Simulation summary

Crystal  Case  Functional  Remark  Result
bare amorphous InGaZnO4  Zn atom (bonded to 2 C, and to O and Zn of the surface) of intact adsorbed ZnMe2, coverage 0.86 per nm²  PBEsol ΔSCF on r2SCAN+rVV10 geometries  not checked against measurements; one small patch, and a learned potential made the glass; at best metastable, as a reacted form is lower  core-level Zn 2p3/2 binding-energy shift (relative to Zn bonded to 2 C in gaseous ZnMe2) -0.74 eV
adsorbate-free wurtzite-type ZnO(10$\bar{1}$0)  surface Zn atom (bonded to 3 O, and to N of the adsorbate; 0.1 Å above the adsorbate-free surface's top heavy atom; one of 3 alike) beside the adsorbed product of the step Hf(NMe2)3* → Hf(NMe2)2* + NMe2* (earlier: Hf(NMe2)4 dissociates at its bond to NMe2), coverage 0.75 per nm²  HSE06 ΔSCF on r2SCAN+rVV10 geometries  its lab check passed, but had no case like this; the product may have lower forms  core-level Zn 2p3/2 binding-energy shift (relative to the substrate's own line) 0.32 eV